Simulation summary

An O atom (bonded to 1 Ga and 2 Zn; 2.86 Å from the defect) at an O vacancy holding one H (charge -1; as H on metal; the missing O was bonded to 1 In, 1 Ga and 1 Zn; nearest metals Ga at 1.4 Å, In at 1.7 Å, Zn at 2.2 Å, Zn at 3.3 Å and In at 3.5 Å) in amorphous-phase InGaZnO4 was studied in HSE06 on r2SCAN geometries (remark: such values missed their lab check; a learned potential made the glass; metals trap two of the electrons, and in HSE06 such forms are almost never as stable as charge +1), where its ¹⁷O C_Q equals 5.87 MHz. Cr migration by the interstitial mechanism in 4H-SiC (P63mc) (path: the lowest for long-range travel within one plane, charge 0) was studied in r2SCAN (remark: a change of spin could lower the barrier; the supercell may bias an open shell's anisotropy; not checked against measurements), where its lowest eigenvalue of the saddle-point elastic dipole tensor relative to the orientation-averaged ground state (positive for lattice expansion) equals -2.3 eV, its intermediate principal value of the saddle-point elastic dipole tensor relative to the orientation-averaged ground state (positive = expansive) equals 3.3 eV and its largest principal value of the saddle-point elastic dipole tensor relative to the orientationally averaged ground-state dipole tensor (positive for lattice expansion) equals 40.2 eV. Within PBE0-D3(BJ)//ωB97X-D3(BJ), the gas-phase dissociation BBr3(thf) → BBr3 + THF (thf: tetrahydrofuran) (remark: not checked against measurements) is found to have a BDE(0 K) of 0.79 eV. Within transition-state theory on r2SCAN+rVV10, the reaction O-H* + MoCl5 → O-MoCl4* + HCl at a full inhibitor layer of pivalic acid (bound by tBuCOOH + OH* → C5H9O2* + H2O; 2.8 per nm²), less one molecule per cell, on amorphous SiO2 with 4.1 OH per nm² (1.45 nm² cell, gas at 10 Pa) (remark: not checked against measurements; one patch of a glass that a learned potential made; the slab has a lower form; with estimated vibrations) is found to have a log10 of the net rate per site in s⁻¹ at 250 °C, for this reaction in the absence of competing ones of -0.8, a log10 of the net rate per site in s⁻¹ at 400 °C, for this reaction in the absence of competing ones of -0.7 and a log10 of the net rate per site in s⁻¹ at 550 °C, for this reaction in the absence of competing ones of -0.7.